compound  symmetry  functional  remark  highest zone-center phonon [cm-1]
ordered AgAl₀.₅In₀.₅S₀.₅Te₁.₅  P1  MACE-MPA-0 (machine-learned potential)  without LO-TO splitting  361
NaAg₃HfS₄  P-43m  SOGGA11  without LO-TO splitting  363